DFT-PBEsol run on SrPtGa [P-6m2] finished: volume per atom = 23.6 A^3/atom